DFT results

HSEsol run on ReCoB2 [Amm2, #38] (remark: without LO-TO splitting) finished: highest phonon wavenumber at q = 0 (without LO–TO splitting) = 766 cm⁻¹
DFT-r2SCAN run on Fe2NiTe3 [R-3c, #167] finished: enthalpy of formation = 0.2 eV/atom
DFT-r2SCAN run on LaRu2Sb2 [I4/mmm, #139] finished: a-axis lattice constant = 4.446 Å, unit cell dimension c = 11.14 Å, density = 8.817 g/cm³, mean NN distance = 2.756 Å
rSCAN run on Pt2NiSi6 [P-3m1] finished: enthalpy of formation = -0.4 eV/atom
PET-OMat-S (machine-learned potential) run on Hg2Zn3S2Te3 [R3m], -0.5% biaxial strain in the (10-10) plane finished: strain energy = 0.380 meV per atom, average in-plane normal stress (+ tensile, − compressive) = -0.409 GPa
DFT-HSE06 run on CuAlSnTe4 [I-4, #82] finished: enthalpy of formation = -0.4 eV/atom
DFT-r2SCAN run on Sn3SiGe3C3 [Cm] finished: N(E) within ~0.4 eV of EF = 0.190 states/eV per atom, highest phonon frequency at q = 0 for the cell used in the calculation = 680.9 cm⁻¹
DFT-HSE06 run on ordered Al0.5Ga1.5S3 [P1, #1] finished: a-axis lattice constant = 6.503 Å, lattice constant b = 6.534 Å, unit cell dimension c = 7.059 Å, density = 3.197 g/cm³, mean NN distance = 2.239 Å
vdW-DF-cx run on ordered LaHf0.5Zr0.5NO2 [C2, #5] finished: calculated bandgap = 2.3 eV
PBEsol+DMFT run on Sr2CrO2Cl2 [I4/mmm, #139], constrained to the Sr2CoO2Cl2 lattice finished: maximum long-time d-shell magnetic moment in the paramagnetic phase = 3.841 μB, maximum instantaneous local moment of a d shell = 3.905 μB
SevenNet-0 (machine-learned potential) run on YCuInGa4 [P4/mmm, #123] finished: Voigt–Reuss–Hill shear modulus = 11.23 GPa, Young's modulus E in the Hill approximation = 31.68 GPa, elastic stiffness c11 = 69.29 GPa, elastic stiffness c12 = 51.45 GPa, elastic stiffness c13 = 48.25 GPa, elastic stiffness c33 = 100.6 GPa
PET-OMAD-S (machine-learned potential) run on HfNbCu2Si4 [P4mm] (remark: without LO-TO splitting) finished: highest phonon wavenumber at q = 0 (without LO–TO splitting) = 363 cm⁻¹
TASK run on CrP [I41md], on the lattice of VP finished: N(E) within ~0.2 eV of EF = 0.575 states/eV per atom, Fermi-surface average of vF = 2.779 10⁵ m/s, spin polarization near EF = -15.27 %, highest spin magnetic moment among all atomic sites = 2.125 μB
DFT-HSE06 run on SrAgGa [Imm2, #44] finished: N(E) within ~0.2 eV of EF = 0.396 states/eV per atom
DFT-PBEsol run on CaMgTl2BrCl5 [P1] finished: lowest optical phonon frequency at Γ (imaginary shown as negative) = 17.24 cm⁻¹, average high-frequency dielectric constant = 3.815, directionally averaged long-wavelength refractive index = 1.953
DSH run on Sc3Al3P2O6 [C2/m, #12] finished: calculated bandgap = 2.6 eV